Calculated properties

compound  space group  case  method  remark  result
VMo₂  I4/mmm  -  DFT (PBEsol)  -  D(E) averaged from about 0.2 eV below to about 0.2 eV above EF 0.521 states/eV per atom; ⟨vF⟩ 6.936 10⁵ m/s; directionally averaged bare plasma frequency 7.421 eV; intraband plasma frequency ωp (E ∥ ab) 7.506 eV; unscreened plasma frequency along c 7.246 eV; direction-averaged resistivity scaling figure of merit (ρ0λ) 7.252 10⁻¹⁶ Ω m²
Cu₄PtAl₅  P4/mmm  -  WC  -  D(E) averaged from about 0.2 eV below to about 0.2 eV above EF 0.242 states/eV per atom
BaAuIn₃  I4mm  +1% biaxial strain in the (110) plane  PBEsol+D3(BJ)  -  D(E) averaged from about 0.2 eV below to about 0.2 eV above EF 0.412 states/eV per atom
MgAg3  Pmmm  -  DFT (PBEsol)  -  D(E) averaged from about 0.2 eV below to about 0.2 eV above EF 0.291 states/eV per atom; ⟨vF⟩ 10.86 10⁵ m/s; arithmetic mean of the Voigt and Reuss shear moduli 29.74 GPa; Young's modulus E in the Hill approximation 80.65 GPa; directionally averaged bare plasma frequency 8.153 eV; direction-averaged resistivity scaling figure of merit (ρ0λ) 9.429 10⁻¹⁶ Ω m²
Cu3AuZn4  P4/mmm  on the lattice of Pt3AuZn4  LDA+SOC  -  D(E) averaged from about 0.2 eV below to about 0.2 eV above EF 0.283 states/eV per atom
YAu2Al  Fm-3m  -  r²SCAN+rVV10  -  D(E) averaged from about 0.2 eV below to about 0.2 eV above EF 0.402 states/eV per atom
LaAgN  P4/nmm  -  HISS  -  D(E) averaged from about 0.2 eV below to about 0.2 eV above EF 0.148 states/eV per atom; arithmetic mean of the Voigt and Reuss shear moduli 53.63 GPa; Young's modulus E in the Hill approximation 134.8 GPa; C11 182.4 GPa; C12 71.65 GPa; C13 47.53 GPa
Zr₄NiCo  I422  -  DFT (PBEsol)  -  D(E) averaged from about 0.2 eV below to about 0.2 eV above EF 1.148 states/eV per atom
Sb₃Se₂  R3̄m  -2.4% biaxial strain in the (0001) plane  r2SCAN meta-GGA  -  D(E) averaged from about 0.2 eV below to about 0.2 eV above EF 0.572 states/eV per atom; average in-plane normal stress (+ tensile, − compressive) -1.817 GPa
ErCoCu  Imma  -  HSE06 hybrid DFT  doubtful: it relaxed to a cell whose proportions differ from the given one's by over 8%  D(E) averaged from about 0.2 eV below to about 0.2 eV above EF 0.335 states/eV per atom; electron spin polarization in an energy window around EF 35.58 %; largest on-site spin moment 2.788 μ_B
MAX-phase Nb₂GaC  -  +2.4% biaxial strain in the (11-20) plane, other dimensions held  r2SCAN meta-GGA  -  D(E) averaged from about 0.2 eV below to about 0.2 eV above EF 0.442 states/eV per atom; E(ε) − E(0) 21.66 meV per atom; average in-plane normal stress (+ tensile, − compressive) 9.429 GPa
Pt3Cu5  R-3m  -  HISS  doubtful  D(E) averaged from about 0.2 eV below to about 0.2 eV above EF 0.286 states/eV per atom
In3TeIS  P3m1  -  rev-vdW-DF2  -  D(E) averaged from about 0.2 eV below to about 0.2 eV above EF 0.235 states/eV per atom
SrZn₂Ag₃  P6/mmm  on the lattice of SrMg2Ag3  TM  -  D(E) averaged from about 0.2 eV below to about 0.2 eV above EF 0.324 states/eV per atom
Zn₄Si  Cmmm  -  DFT (PBEsol)  -  D(E) averaged from about 0.2 eV below to about 0.2 eV above EF 0.304 states/eV per atom; directionally averaged bare plasma frequency 8.257 eV; direction-averaged resistivity scaling figure of merit (ρ0λ) 8.683 10⁻¹⁶ Ω m²
Ba2Zn2SiPb  P-6m2  +2.25% shear strain between [1-100] and [11-20]  optB86b-vdW  -  D(E) averaged from about 0.2 eV below to about 0.2 eV above EF 0.343 states/eV per atom; E(ε) − E(0) 1.421 meV per atom; shear stress σs 0.651 GPa
Ta₂Mo₃C₂N₃  P3m1  -  r2SCAN meta-GGA  -  D(E) averaged from about 0.2 eV below to about 0.2 eV above EF 0.197 states/eV per atom
Mg₃IrAu₂  P4/mmm  -  DFT-LDA  -  D(E) averaged from about 0.2 eV below to about 0.2 eV above EF 0.297 states/eV per atom
Mg₂LaAg  F4̄3m  -  r2SCAN meta-GGA  -  D(E) averaged from about 0.2 eV below to about 0.2 eV above EF 0.519 states/eV per atom; ⟨vF⟩ 3.584 10⁵ m/s; direction-averaged resistivity scaling figure of merit (ρ0λ) 35.55 10⁻¹⁶ Ω m²
CaRh2GeP  I4mm  -  BEEF-vdW  -  D(E) averaged from about 0.2 eV below to about 0.2 eV above EF 0.574 states/eV per atom
CuAg  P-6m2  on the lattice of PdAg  r2SCAN meta-GGA  -  D(E) averaged from about 0.2 eV below to about 0.2 eV above EF 0.306 states/eV per atom; ⟨vF⟩ 11.88 10⁵ m/s; directionally averaged bare plasma frequency 8.673 eV; intraband plasma frequency ωp (E ∥ ab) 8.801 eV; unscreened plasma frequency along c 8.411 eV; direction-averaged resistivity scaling figure of merit (ρ0λ) 8.128 10⁻¹⁶ Ω m²
RhNiZn₂  Fm3̄m  -  HSE12  -  D(E) averaged from about 0.2 eV below to about 0.2 eV above EF 0.230 states/eV per atom; ⟨vF⟩ 7.924 10⁵ m/s
NbCu₂  Immm  -  DFT (PBEsol)  -  D(E) averaged from about 0.2 eV below to about 0.2 eV above EF 0.546 states/eV per atom; ⟨vF⟩ 3.972 10⁵ m/s; directionally averaged bare plasma frequency 5.261 eV; direction-averaged resistivity scaling figure of merit (ρ0λ) 11.49 10⁻¹⁶ Ω m²
La₂PtPdP₂  P6̄m2  -1% biaxial strain in the (0001) plane  r2SCAN meta-GGA  -  D(E) averaged from about 0.2 eV below to about 0.2 eV above EF 0.330 states/eV per atom; E(ε) − E(0) 3.677 meV per atom; average in-plane normal stress (+ tensile, − compressive) -2.562 GPa
NbW₃RuC₅  P3m1  -  r2SCAN meta-GGA  -  D(E) averaged from about 0.2 eV below to about 0.2 eV above EF 0.244 states/eV per atom
MnAu₅  P6̄2m  at 9 GPa  MS2  -  D(E) averaged from about 0.2 eV below to about 0.2 eV above EF 0.368 states/eV per atom; electron spin polarization in an energy window around EF -23.47 %; largest on-site spin moment 4.120 μ_B
ScTi₅  P6̄2m  on the lattice of ScZr5  LAK  -  D(E) averaged from about 0.2 eV below to about 0.2 eV above EF 1.367 states/eV per atom
VB  I4₁/amd  -  HSE06 hybrid DFT  -  D(E) averaged from about 0.2 eV below to about 0.2 eV above EF 0.253 states/eV per atom
Mg₂YSi₂  P4/mmm  +0.8% biaxial strain in the (001) plane  SCAN  -  D(E) averaged from about 0.2 eV below to about 0.2 eV above EF 0.311 states/eV per atom
Ta₃ZrW₂  P4/mmm  +3% uniaxial strain along [001]  DFT (PBEsol)  -  D(E) averaged from about 0.2 eV below to about 0.2 eV above EF 0.964 states/eV per atom; E(ε) − E(0) 9.582 meV per atom; applied uniaxial stress (σ > 0 for tension) 5.770 GPa
NiSi  Pmmn  +1.5% shear strain between [010] and [100]  DFT (PBEsol)  -  D(E) averaged from about 0.2 eV below to about 0.2 eV above EF 0.278 states/eV per atom; ⟨vF⟩ 5.764 10⁵ m/s; E(ε) − E(0) 1.011 meV per atom; shear stress σs 1.927 GPa
Ba₂PdGe  Amm2  -  r²SCAN+SOC  -  D(E) averaged from about 0.2 eV below to about 0.2 eV above EF 0.456 states/eV per atom; ⟨vF⟩ 3.279 10⁵ m/s